DFT results

InGaZnO4 (amorphous), Ga atom (bonded to 5 O; 3.66 Å from the defect) at interstitial H (charge +1; as a hydroxyl; nearest metals Zn at 2.2 Å, In at 2.6 Å, Ga at 2.7 Å, In at 2.8 Å and Ga at 2.9 Å) by HSE06 on r2SCAN geometries (remark: such values missed their lab check; a learned potential made the glass) → quadrupole coupling C_Q of ⁷¹Ga 19.3 MHz